{"formula": "an O vacancy with added H near the interface of SiO2 on GaN(1-100)", "case": "0.7 Å into the amorphous SiO2 from interface 1", "xc": "hybrid DFT (HSE06)", "remark": "one site in one model; the passivant doesn't stay bonded at the defect; this method missed its lab check", "Fermi level position above the GaN VBM where the stable charge state changes between +3 and +1 [eV]": 0.51}
{"formula": "N3≡Si• + SH near the polar-face Si3N4/GaN interface", "case": "a-Si3N4/GaN(000-1) N-face, interface 2, 1.0 Å into the a-Si3N4", "xc": "hybrid DFT (HSE06)", "remark": "one site in one model; one charge is only metastable; the glass itself may hold the carrier; a lower structure may be missing; the passivant also bonds to other atoms; the passivant doesn't stay bonded at the defect; the defect moves or rebonds away from this site; a nearby site is lower; a lower state of another sort isn't counted; this method missed its lab check", "Fermi level position above the GaN VBM where the stable charge state changes between +2 and +1 [eV]": 3.89}
{"formula": "Ga vacancy (V_Ga) near the heterojunction of pseudomorphic Al0.25Ga0.75N with GaN(0001)", "case": "interface 2: N-polar GaN(000-1) in contact with Al0.25Ga0.75N, site 3.5 Å into Al0.25Ga0.75N with 4 N neighbours", "xc": "hybrid DFT (HSE06)", "remark": "one site in one model; a metastable level; a broken-symmetry spin state; this method missed its lab check", "Fermi level position above the GaN VBM where the stable charge state changes between +1 and 0 [eV]": 0.62, "Ec − E(+1/0), GaN [eV]": 2.59, "Fermi level position above the Al0.25Ga0.75N VBM where the stable charge state changes between +1 and 0 [eV]": 0.87, "Ec − E(+1/0), Al0.25Ga0.75N [eV]": 2.85}
{"formula": "C on Ga's site with added H near the interface of Al2O3 on GaN(0001)", "case": "interface 1 (Al2O3 on Ga-polar GaN(0001)), 5.9 Å into the GaN", "xc": "HISS", "remark": "one site in one model; the passivant doesn't stay bonded at the defect; the same calculation in HSE06 missed its lab check", "Fermi level position above the GaN VBM where the stable charge state changes between +2 and 0 [eV]": 2.57}
{"formula": "an N vacancy near the interface of HfO2 on GaN(0001)", "case": "3.5 Å into the GaN from interface 2, the N face, (000-1), of GaN against HfO2, at a site bonded to 4 Ga", "xc": "hybrid DFT (HSE06)", "remark": "one site in one model; this method missed its lab check", "Fermi level position above the GaN VBM where the stable charge state changes between +3 and +1 [eV]": 0.79, "Ec − E(+3/+1), GaN [eV]": 2.42, "Et − Ev (+3/+1), a-HfO2 [eV]": 1.43, "E_CBM(a-HfO2) − ε(+3/+1) [eV]": 4.12, "Fermi level position above the GaN VBM where the stable charge state changes between +1 and -1 [eV]": 3.15, "Ec − E(+1/-1), GaN [eV]": 0.06}
{"formula": "O interstitial defect near the Al2SiO5–GaN(0001) interface", "case": "0.0 Å into the amorphous Al2SiO5 from interface 2, the N face, (000-1), of GaN against Al2SiO5, bonded to 1 Al + 3 Ga at charge +2, bonded to 1 Ga + 2 Si at charge -2", "xc": "TASK", "remark": "one site in one model; the same calculation in HSE06 missed its lab check", "Fermi level position above the GaN VBM where the stable charge state changes between 0 and -2 [eV]": 2.11}
{"formula": "an Al vacancy near the interface of pseudomorphic Al0.5Ga0.5N on GaN(0001)", "case": "1.0 Å into the Al0.5Ga0.5N from interface 2, the N face, (000-1), of GaN against Al0.5Ga0.5N, at a site bonded to 4 N", "xc": "HISS", "remark": "one site in one model; a metastable level in HSE06; the defect moves or rebonds away from this site; a broken-symmetry spin state; the same calculation in HSE06 missed its lab check", "Fermi level position above the GaN VBM where the stable charge state changes between +2 and +1 [eV]": 0.36}